We ran r²SCAN on B1 Cu1 S2 (P2_1) and found that its net magnetic moment μ is 0.0 μB per atom.